Computed values

DFT (PBEsol) gives GeSi3C3Sn (11-20) (space group P3m1, No. 156) (t_film = 6.7 Å) a nearest-neighbor distance averaged over all atoms of 1.942 Å, a height difference between the highest and lowest nuclei in the film of 6.657 Å and a smallest interatomic separation of 1.787 Å.

DFT-LDA predicts that NiPdSi2 (0 1 0) (space group P2_1/m, No. 11) (t_film = 10.2 Å) has a density of states N(E) averaged over approximately EF ± 0.2 eV of 0.376 states/eV per atom.

BLYP gives Pb substituting for Sb in Ti3Sb (space group Pm-3n) (1 in 8) a density of states N(E) averaged over approximately EF ± 0.4 eV of 1.474 states/eV per atom.

PET-OMat-S+D3(BJ) (machine-learned potential) predicts that ordered InSb0.75P0.25 (space group P-43m, No. 215) has a bulk modulus B0 of 47 GPa.

MACE-MPA-0 (machine-learned potential) gives InB5N6 (space group Cm, No. 8) a heat of formation of -0.74 eV per atom.

DFT-LDA gives L12 Ni3Ti (1 1 1) (space group Pm-3m, No. 221) (t_film = 6.2 Å) (remark: doubtful: it includes the strain energy of another functional's geometry) a surface energy of 2.64 J/m².

vdW-DF gives Sr2ZnBi2 (space group Ibam) a density of states N(E) averaged over approximately EF ± 0.4 eV of 0.113 states/eV per atom.

RPBE predicts that the (010) surface of W3Mo2 (space group Fmmm) (6.7 Å film) (remark: doubtful: it includes the strain energy of another functional's geometry) has a surface energy of 3.16 J/m².

DFT-LDA predicts that Fe2Ni2B3 (space group C2/c) has a spin polarization near the Fermi level of -36.48 % and a maximum spin magnetic moment on a single atom of 1.490 μB.

DFT (PBE) gives MoW2 (0 1 0) (space group Fmmm, No. 69) (t_film = 11.3 Å) a surface energy of 3.11 J/m².

r2SCAN meta-GGA gives Be3Cd3S5Se (space group P3m1, No. 156) a cell parameter a of 3.804 Å and a c of 19.28 Å.

HSE03 predicts that the (010) surface of Y2ScInN4 (space group C2/m) (5.0 Å film) (remark: doubtful: the step to a band edge, which was taken from another method's bands, may not hold here) has an ionization potential of 3.43 eV.

rev-vdW-DF2 gives SnPbS2 (space group Pmm2, No. 25) a calculated VBM–CBM gap of 0.00 eV. Experimentally, SnPbS2 (Pnma) has an optical gap of 1.05 eV.

r2SCAN meta-GGA gives the (110) surface of EuO (space group Fm-3m) (7.0 Å film) a workfunction of 2.47 eV. Experimentally, EuO (Fm-3m) has a work function of 2 eV.

DFT (PBE) predicts that In3Ni2 (10-10) (space group P-3m1, No. 164) (t_film = 7.7 Å) has a surface energy of 1.12 J/m².

DFT (PBE) gives a neutral vacancy on the Si sublattice in FeLaSi (space group P4/nmm, No. 129) (supercell size: 24 atoms) a density of states N(E) averaged over approximately EF ± 0.4 eV of 1.028 states/eV per atom.